Computed values

(0001)-oriented 4H-SiC with all top-layer Si atoms capped 1:1 by H, Hf atom (in C6H18HfN3; bonded to 3 N, and to Si of the surface) of the adsorbed product of the step Si-H* + Hf(NMe2)4 → Si-Hf(NMe2)3* + HNMe2, coverage 1.02 × 10¹⁴ cm⁻² / HSE06 ΔSCF on r2SCAN+rVV10 geometries (remark: not checked against measurements; the product may have lower forms; less sure for a transition metal in a compound) / Hf 4f7/2 binding energy shift relative to Hf bonded to 4 N in gas-phase Hf(NMe2)4: 0.38 eV
tetragonal perovskite BaTiO3, Mo_i / G0W0 from r2SCAN + r2SCAN relaxation energies (remark: the perfect host is probably unstable at 0 K; a lower state may be missing; less sure for a partly filled d or f shell; an unsure finite-size correction; the host's gap is unsure; not converged with the cell's size; not checked against measurements) / ε(+5/+6) − Ev: 1.37 eV
InGaZnO4:Zr (R3m, 11.1% substitution on the In site, [Zr] = 1.4×10²¹ cm⁻³), gallium and zinc occupying different crystal layers, neutral dopant superlattice, r2SCAN cell parameters of the undoped host, SOC excluded / TASK on r2SCAN geometries (remark: not checked against measurements) / rigid-band Fermi level above the CBM of the pristine host at the same electron density: 1.249 eV / DOS at the Fermi level in the rigid-band approximation (undoped host, same electron density): 2.1e+21 per eV per cm³
the reaction MoO2NBr* → MoO2N* + Br* on Mo/N-terminated β-Mo2N(001) / r2SCAN+rVV10//rev-vdW-DF2 (remark: the same calculation in rev-vdW-DF2 missed its lab check) / forward barrier Ea,fwd, referenced to the adsorbed reactant: 0.02 eV
Si on Ti's site in amorphous Ti47N33O20, mean over sites / PBEsol on r2SCAN geometries (remark: not checked against measurements; a learned potential made the glass) / site-substitution energy against elemental bulk Si and Ti: 3.03 eV
single platinum adatom on suspended monolayer HfS2 (1T polytype) without defects, as-landed position, N_sheet = 48 with PBC / HSE06+rVV10 on r2SCAN+rVV10 geometries / highest occupied molecular orbital (HOMO) energy with respect to the vacuum on the atom's side of the sheet: -6.61 eV / bottom empty electronic level, measured from the vacuum level on the side where the atom sits: -4.85 eV
model native oxide of Mo: a-MoO3, 4.1 OH nm⁻², reaction HfCl4 → HfCl3* + Cl*, 1.46 nm² periodic slab model / rev-vdW-DF2//r2SCAN+rVV10 (remark: r2SCAN+rVV10 missed its lab check on barriers; from a constrained structure, not a true saddle; one patch of a glass that a learned potential made) / activation barrier relative to the adsorbed state: 0.31 eV / energy of the transition state with respect to the separated reactants: -0.54 eV
delta-Ni3Sb, averaged over orientations, grain-boundary-free, specularity parameter 0, a shorter than b / r2SCAN + a Boltzmann size-effect model (remark: not checked against measurements; its bulk resistivity comes from a calculation that missed its lab check) / film resistivity ρ at t = 5 nm, T = 295 K: 20.7 micro-ohm cm / film resistivity ρ at t = 10 nm, T = 295 K: 16.3 micro-ohm cm / film resistivity ρ at t = 20 nm, T = 295 K: 13.9 micro-ohm cm / film resistivity ρ at t = 50 nm, T = 295 K: 12.6 micro-ohm cm
glassy InGaZnO4, O atom (neighbours Ga at 1.86 Å (which has 5 O), Ga at 1.88 Å (4 O), In at 2.31 Å (4 O), In at 2.42 Å (6 O); 3.77 Å from the defect) at an O vacancy (charge 0; the missing O was bonded to 3 In and 1 Zn; nearest metals In at 1.7 Å, Zn at 1.7 Å, In at 2.3 Å, In at 2.6 Å and Ga at 3.6 Å), 1 eV broadening, energies calibrated against the measured ZnO peak / r2SCAN with half a core hole (remark: not checked against measurements; a learned potential made the glass) / O K-edge absorption intensity at the top of peak 1 of 2 (as a cross section): 1.31 Mb / σ_peak (O K-edge, 2nd of 2 peaks): 0.82 Mb
Al(CH3)F2(a) → AlF2(a) + CH3(a) on the tungsten (110) surface / rev-vdW-DF2 (remark: this method puts whole depositions too far uphill) / ΔE_rxn (species adsorbed separately): -0.36 eV
amorphous In-Ga-Zn-O (In:Ga:Zn = 1:2:1), O atom (bonded to 2 In and 2 Ga; to 2 In and 1 Ga without the defect; 2.62 Å from the defect) at an O vacancy holding one H (charge -1; as H on metal; the missing O was bonded to 2 In and 1 Ga; nearest metals Ga at 1.6 Å, In at 1.9 Å, In at 2.3 Å, In at 3.2 Å and Zn at 3.3 Å) / r2SCAN meta-GGA (remark: such values missed their lab check; a learned potential made the glass; metals trap two of the electrons, and in HSE06 such forms are almost never as stable as charge +1) / C_Q(¹⁷O): -3.74 MHz / asymmetry ηQ of the quadrupole coupling tensor: 0.30
gaseous GeMe3Cl, name: chlorotrimethylgermane / ωB97X-D3(BJ) / center-to-ligand Ge-C separation: 1.940 angstrom / germanium–chlorine distance: 2.178 angstrom / C-Ge-C bond angle: 113 degrees / bond angle ∠(C–Ge–Cl): 106 degrees
Ru [P63/mmc], interstitial O at the prismatic ⟨a⟩ edge dislocation, Burgers vector 1/3⟨11-20⟩, line along [0001], glide plane (1-100), one defect per 8.5 Å of line / DFT (PBEsol) / dNN(O) at the dislocation core: 1.98 angstrom / Löwdin charge on O at the dislocation core: -0.60 e / lowest-energy site to core center distance: 1.6 angstrom / excess Voronoi cell volume at its preferred segregation site in the solute-free core: 10.6 %
CH2CCHCCH adsorbed on the Mo (321) facet / RPBE//rev-vdW-DF2 (remark: the same calculation in rev-vdW-DF2 missed its lab check) / energy of adsorption (negative = exothermic): -4.48 eV / formation energy (reference species: CH4(g), H2(g)): 5.17 eV
La2O3(0001) (hexagonal, hydroxylated, 10.0 OH/nm²), band of the bend of OH bonded to three La (the highest in wavenumber of 6 such; one mode per cell), slab model with a cell area of 1.2 nm² / r2SCAN+rVV10 (remark: such values missed their lab check in r2SCAN+rVV10; one of several forms of this termination) / harm. freq.: 1093 cm-1 / ν̃_harm with H replaced by ²H: 777 cm-1
C [Fd-3m, cubic], Ni_C, q = +1, S = 1/2, n_def = 1 × 10²⁰ cm⁻³, no scattering by free electrons or holes / r2SCAN + T-matrix and Boltzmann transport (remark: this method missed its lab check on dopants that give free carriers; leaves out scattering by the defect's spin or reorientation; rough, as its spin state depends on the k-points; rough, as a distortion around the defect is nearly unstable) / phonon thermal conductivity kph at 300 K for a Casimir length of 20 nm: 59.8 W/mK / phonon thermal conductivity kph at 300 K for a Casimir length of 100 nm: 149 W/mK / phonon thermal conductivity kph at 300 K for a Casimir length of 1000 nm: 245 W/mK
thermal ALD of Rh on Rh(111) using CpRh(butadiene) followed by O3 and then H2, doses: 10 Pa for 2 s then 100 Pa for 10 s then 100 Pa for 10 s, with 5 s purges / a mean-field microkinetic model on RPBE//rev-vdW-DF2 (worse than guessing on published processes) (remark: this model missed its lab check; the precursor already loosens a ligand as it lands; the model has no sink for the precursor's carbon, so any that stays limits growth; no growth of Rh; that may be false, as this functional puts deposition too far uphill) / net areal density of Rh atoms added per cycle at 100 °C: 0.084 atoms/nm²
gaseous GaH2(SMe), name: dihydrido(methanethiolato)gallium / ωB97X-D3(BJ) / zero-point vibrational energy: 1.447 eV / lowest harmonic vibrational wavenumber: 60 cm-1 / harmonic wavenumber of the highest-frequency mode: 3173 cm-1
clean C54-TiSi2(001) slab, Si atom (bonded to 2 H and 2 Cl, and to Ti and 2 Si of the surface) of intact adsorbed SiH2Cl2, coverage 0.64 × 10¹⁴ cm⁻² / PBEsol ΔSCF on r2SCAN+rVV10 geometries (remark: its lab check passed, but had no case like this; the thin slab distorts; the surface is metastable, as it has a lower form; at best metastable, as a reacted form is lower) / Si 2p3/2 BE (vs. EF, one-point calibration to experiment): 100.99 eV / EB(Si 2p3/2) − EB(substrate Si 2p3/2): 1.83 eV
HF adsorbed on GaAs(100)-(2×2), ending in As-S pairs, not dissociated, surface concentration 0.78E14 cm-2 / r2SCAN+rVV10 / adsorption-induced deformation energy of the surface: 0.02 eV / E(adsorbate in adsorbed geometry) − E(relaxed free adsorbate): 0.01 eV / E_int between the deformed adsorbate and surface: -0.42 eV / nonlocal vdW term of the adsorption energy: -0.08 eV / change in zero-point energy upon adsorption: 0.05 eV / highest harmonic wavenumber of the adsorbate: 3570 cm-1
MgH⁺ + H + 2e⁻ channel in electron ionization of gaseous MgH2 / B2GP-PLYP-D3(BJ)//ωB97X-D3(BJ) (remark: not checked against measurements) / thermodynamic energy threshold E_thr at 0 K: 9.84 eV
amorphous In-Ga-Zn-O (In:Ga:Zn = 1:3:6), In atom (neighbours O at 2.06, 2.07, 2.13, 2.28 and 2.62 Å; nearest metal Zn at 3.10 Å; 2.89 Å from the defect) at interstitial H (charge +1; as a hydroxyl; nearest metals Zn at 2.4 Å, Zn at 2.5 Å, Zn at 2.7 Å, Ga at 2.9 Å and In at 2.9 Å) / HSE06 on r2SCAN geometries (remark: such values missed their lab check, which had only other elements; a learned potential made the glass; the sign means little, as η is near 1) / quadrupole coupling constant C_Q of ¹¹⁵In: -381 MHz / asymmetry ηQ of the quadrupole coupling tensor: 0.91
TaZn2 [P6_3/mmc, hexagonal], r2SCAN-relaxed structure / PBEsol + Boltzmann transport with a constant mean free path (remark: not checked against measurements) / three-axis-averaged transverse orbital Δρ/ρ(0) at Bℓ = 100 T nm (ℓ the mean free path): 1.6 % / three-axis-averaged transverse orbital Δρ/ρ(0) at Bℓ = 1000 T nm (ℓ the mean free path): 58 % / relative resistivity change from orbital motion in a longitudinal magnetic field, averaged over three axes at Bℓ = 100 T nm: 0.58 % / relative resistivity change from orbital motion in a longitudinal magnetic field, averaged over three axes at Bℓ = 1000 T nm: 14 %
Si(100)-(2×1):Cl with Cl–Si–Si–Cl dimers, reacted InMe3 (split into C2H6ClIn (with Cl from the slab, with no bond to the surface) and CH3 (on Si)), coverage 0.85 × 10¹⁴ cm⁻² / r2SCAN on r2SCAN+rVV10 geometries (remark: other products may be lower) / adsorbate-induced VL shift vs. the surface before adsorption: -0.26 eV
amorphous Al2O3 surface at a coverage of 7.2 OH per nm², surface O atom (bonded to 3 Al; accepting an H bond from O; 2.9 Å below the adsorbate-free surface's top heavy atom) beside intact adsorbed GaCl3, coverage 0.90 × 10¹⁴ cm⁻² / r2SCAN ΔSCF on r2SCAN+rVV10 geometries (remark: its lab check passed, but had no case like this; one small patch, and a learned potential made the glass; the surface is metastable, as it has a lower form; a bond of the surface opens) / EB(O 1s) (adsorbate-free surface E_vac = 0, calibrated to one experimental line): 535.93 eV / EB(O 1s) − EB(substrate O 1s): -0.10 eV / initial-state O 1s chemical shift referenced to the substrate signal: -0.16 eV / final-state term of ΔEB(O 1s) relative to the substrate peak: 0.06 eV
wurtzite AlN with Mg on 25% of the cation sites and W on 8.33% of the cation sites, stress-free, one quasi-random Al32Mg12W4N48 cell / HSE06 hybrid DFT (remark: not checked against measurements) / cell parameter a: 3.208 angstrom / lattice parameter c: 5.042 angstrom
initially clean anatase TiO2(101) after adsorption of 5.2 HBr/nm², in-plane supercell area: 1.16 nm2 / r2SCAN+rVV10 / average Bader charge, before surface modification, on surface O atoms that receive 1 added H: -1.04 e / mean Bader charge of surface O bonded to 1 added H, after modification: -1.24 e / initial mean bond distance to back-bonded Ti neighbours, intact bonds, for surface O that takes up 1 added H: 1.829 angstrom / final mean length of surviving O–Ti back bonds at surface O coordinated by 1 added H: 1.982 angstrom
dissociation of adsorbed SiHF2 into adsorbed SiF2 and H on Ni/Si-terminated NiSi(010) (b < a < c setting) / r2SCAN+rVV10//rev-vdW-DF2 (remark: not checked against measurements) / ΔE_rxn (species adsorbed separately): -0.54 eV
gaseous W(SiCl3)Cl4 / ωB97M-V//ωB97X-D3(BJ) / ground-state multiplicity: 2
NH2/NH-terminated β-Si3N4(0001) (6.0 NH2/nm², 6.0 NH/nm²), etch step (*N)2(*NH)GeF + H2O(g) → (*N)2GeF(OH)···*NH2 (H2O adding across the Ge-N back bond (to *NH); Ge in place of the reacting Si atom), lateral cell size: 1.50 nm² / r2SCAN+rVV10 (remark: this method missed its lab check on barriers) / Ea (from the adsorbed state): 1.28 eV / energy of the transition state with respect to the infinitely separated reactants: 0.79 eV / Ea (reverse): 0.68 eV
gas-phase reaction TeF2 + H2O → TeF(OH) + HF / PBE0-D3(BJ) (remark: not checked against measurements; the barrier from the reactants' complex may be much higher) / enthalpy of activation at 298 K (one step, relative to separated reactants): 10.0 kJ/mol / S(TS) − ΣS(separated reactants) at 298 K and 1 bar, one step: -149 J/(mol K)
gaseous CH2=CMeCOOMe, name: methyl methacrylate / binary-encounter-Bethe (BEB) theory on Hartree-Fock orbitals with an ωB97M-V threshold (remark: not checked against measurements) / rate coefficient for ionization by electron impact (Maxwell–Boltzmann distribution, k_BT_e = 2 eV): 1.9e-16 m³/s / rate coefficient for ionization by electron impact (Maxwell–Boltzmann distribution, k_BT_e = 3 eV): 1.7e-15 m³/s / rate coefficient for ionization by electron impact (Maxwell–Boltzmann distribution, k_BT_e = 5 eV): 1.3e-14 m³/s / rate coefficient for ionization by electron impact (Maxwell–Boltzmann distribution, k_BT_e = 10 eV): 7.9e-14 m³/s